First-principles data

Compound	Symmetry	System	Method	Remark	Energy of substitution [eV]
Ca₅Ir₃O₁₂	#189	substitutional Mn impurity at the Ir site, substitution level 1/6	r2SCAN meta-GGA	doubtful: the cells may be in different spin or electronic states, so their differences needn't come from the stated change	-4.19
SrIr2Zn	R-3m	Ni substituting for Ir, 1 in 16	DFT (PBEsol)	-	-0.14
thortveitite-type YDS	-	substitutional Ba impurity at the Y site, substitution level 1/6	DFT (PBEsol)	-	4.51
RbGaBiH	#156	substitutional Se impurity at the Bi site, substitution level 1/9	DFT-LDA	doubtful: it includes the strain energy of another functional's geometry	-0.64
Y₄O	#221	substitutional Cl impurity at the O site, substitution level 1/8	r2SCAN meta-GGA	doubtful	2.44
Sc₃Pd₇	#2	substitutional Cd impurity at the Pd site (site 4 of 4), substitution level 1/21	r2SCAN meta-GGA	-	0.54
β-V2O5	P21/m	Br substituting for O (site 5 of 5), 1 in 20	DFT-LDA	doubtful: it includes the strain energy of another functional's geometry	5.02
MgLaCuGa₂	#119	substitutional Cd impurity at the Mg site, substitution level 1/5	PET-OMat-S (machine-learned potential)	-	0.00